Computed values

[TASK] an N dangling bond (backed by three Ga) with S in place of the N near the interface of SiO2 on the polar faces of GaN, 1.1 Å into the GaN from interface 2, the N face, (000-1), of GaN against SiO2 (remark: one site in one model; shallow levels aren't counted): defect charge q stable over the whole GaN bandgap = 0.00 e